Calculated properties

crystal & case & theory & V‡ per cation site [Å3] & theoretical energy band gap (at the transition state) [eV] \\
\hline
charge-compensated Al/Ce co-doped polar orthorhombic HfO$_{2}$ (Pca2_1) with Al on 12.5% and Ce on 6.25% of cation sites and vacancies on 3.12% of O sites & unstressed, one Hf$_{26}$Al$_{4}$Ce$_{2}$O$_{62}$ SQS, +P to −P along the lowest unconstrained path located, 32 f.u. switched & r²SCAN+rVV10 & 33.30 & 2.04 \\